First-principles data

| crystal | symmetry | functional | remark | density of states within about 0.4 eV of the Fermi energy [states/eV per atom] | spin polarization near the Fermi level [%] |
|---|---|---|---|---|---|
| orthorhombic NbHf2VO8 | C222 | DFT (PBEsol) | doubtful | 0.300 | 94.05 |